First-principles data

Cu2CdSiS4 (Pmn21), at 5 GPa / DD-r2SCANH / calculated bandgap energy: 2.8 eV; vs measured: Cu2CdSiS4 (wurtz-stannite, Pmn21) at ambient pressure: band gap 2.45 eV (300 K, indirect)
GeNiZr (#189) / DFT-HSE06 / calculated bandgap energy: 0.0 eV
Cl4I2Rb2Se (#139) / WC / calculated bandgap energy: 1.4 eV
AlAsPTl (#160) / DFT-HSE06 / calculated bandgap energy: 0.8 eV